WMoO6 in Amm2, at 3 GPa
functional: GLLB-SC
remark: doubtful
electron effective mass m*: 0.56 m_0

hafnium zirconium sulfide (Hf2ZrS6) in R-3, rhombohedral, +2.25% biaxial (0001) strain at constant perpendicular cell length
functional: DFT-PBE
electron effective mass m*: 0.71 m_0

KF in Fm-3m, at 5 GPa
functional: rSCAN
electron effective mass m*: 0.53 m_0

LiSbTe2 in C2
functional: DFT (LDA)
remark: doubtful: the gap is so narrow that the bands may be inverted
electron effective mass m*: 0.18 m_0

SnGe4SiN8 in R3m
functional: DFT-PBE
electron effective mass m*: 0.15 m_0

Cd3ZnS4 in Pm, +0.5% biaxial strain in the (001) plane
functional: DFT-PBEsol
electron effective mass m*: 0.12 m_0

LaH2F in P6/mmm
functional: WC
remark: doubtful
electron effective mass m*: 0.48 m_0

Cs2I6LiSb in Fm-3m, cubic, under biaxial strain of +0.75% in the (001) plane
functional: DFT-r2SCAN
electron effective mass m*: 0.37 m_0